rev-vdW-DF2 gives N adatom on Mo(110) already carrying 23.2 B atoms/nm² (1.12 nm² surface supercell) a net Bader charge on the adsorbate of -1.99 e, a work function change on adsorption of -0.12 eV and a highest harmonic wavenumber of the adsorbate of 1212 cm-1.
rev-vdW-DF2 predicts that chain-C6 adsorbed on Ni/Si-terminated NiSi(111) (chain-C6: a chain of bare carbon atoms) (remark: the surface itself rearranges) has a net Bader charge on the adsorbate of -4.74 e, a work function change on adsorption (one adsorbate per 1.16 nm²) of -0.14 eV and a highest harmonic wavenumber of the adsorbate of 1650 cm-1.